First-principles data

## antipolar orthorhombic (Pbca) HfO2 with Zn on 9.38% of the cation sites and compensating vacancies on 4.69% of the O sites, stress-free, one quasi-random Hf29Zn3O61 cell
GGA-PBEsol results
remark: not checked against measurements
shortest edge of the pseudocubic cell: 5.008 Å
middle edge of the pseudocubic cell: 5.067 Å
longest edge of the pseudocubic cell: 5.168 Å

## isolated neutral P–Ba diatomic system, lowest state found, impact parameter b = 0, vs. E_cm
scalar-relativistic LDA results
remark: not checked against measurements
distance of closest approach (at 1000 eV): 0.573 Å
distance of closest approach (at 3000 eV): 0.3863 Å

## free-standing (110) slab of monoclinic (P21/c) ZrO2 with 8 cation layers, with 3 adsorbed H2O per face in a 39 Å² surface unit cell
r2SCAN+rVV10 results
remark: not checked against measurements
effective coordination number in cation layer 1 (counted from the surface, mean of both faces): 6.6
effective coordination number in cation layer 2 (counted from the surface, mean of both faces): 6.8
effective coordination number in cation layer 3 (counted from the surface, mean of both faces): 6.7
effective coordination number in cation layer 4 (counted from the surface, mean of both faces): 6.7

## Si44O66 model of amorphous SiOₓ with x = 1.5, reaction Si-O + H2O → Si-OH + H-O of one molecule with one Si-O bond, one site chosen for a low TS energy: bond length 1.65 Å, Si under attack bound to 3 O and 1 Si, departing O bound to 2 Si, ∠Si–O–Si = 121°
rev-vdW-DF2 on r2SCAN+rVV10 geometries results
remark: barely checked against measurements; the glass is a bond-switching model; probably about 0.2 eV too low, to judge by coupled cluster on molecules; the highest of 2 saddles
transition-state energy (relative to the free gas and the empty glass): 0.62 eV
activation barrier (from the molecule's lowest state beside the bond): 1.04 eV